DFT results

## SrRh2Sn2 [P4/nmm]
DFT (r2SCAN) results
resistivity ρ at 300 K: 36 μΩ·cm

## In3SbTe2 [Immm]
DFT (r2SCAN) results
resistivity ρ at 300 K: 18 μΩ·cm

## half-Heusler ZrRuSb
DFT (r2SCAN) results
resistivity ρ at 300 K: 63 μΩ·cm

## Ti3Rh2In3 [P-62m]
DFT (r2SCAN) results
resistivity ρ at 300 K: 55 μΩ·cm

## Y8Si11 [Imm2]
DFT (r2SCAN) results
resistivity ρ at 300 K: 57 μΩ·cm

## Ti4GaN2 [Cmcm]
DFT (r2SCAN) results
resistivity ρ at 300 K: 36 μΩ·cm

## Ti4NbC4 [I4/m]
DFT (r2SCAN) results
resistivity ρ at 300 K: 32 μΩ·cm

## Sc2VCo3 [R-3m]
DFT (r2SCAN) results
resistivity ρ at 300 K: 17 μΩ·cm

## La3SnTe2 [Immm]
PBEsol with spin–orbit coupling results
resistivity ρ at 300 K: 29 μΩ·cm

## Pr3Cu4Sn4 [Immm]
DFT (r2SCAN) results
resistivity ρ at 300 K: 26 μΩ·cm

## Pt5AlP [P4/mmm]
DFT (r2SCAN) results
resistivity ρ at 300 K: 21 μΩ·cm

## ThNi2H2 [P6/mmm]
PBEsol with spin–orbit coupling results
resistivity ρ at 300 K: 17 μΩ·cm

## YRu2P2 [I4/mmm]
DFT (r2SCAN) results
resistivity ρ at 300 K: 21 μΩ·cm

## TaPt2 [Cmcm]
DFT (r2SCAN) results
resistivity ρ at 300 K: 23 μΩ·cm

## Sr2Pd3Ag [R-3m]
DFT (r2SCAN) results
resistivity ρ at 300 K: 13 μΩ·cm

## BaPt5 [P6/mmm]
DFT (r2SCAN) results
resistivity ρ at 300 K: 21 μΩ·cm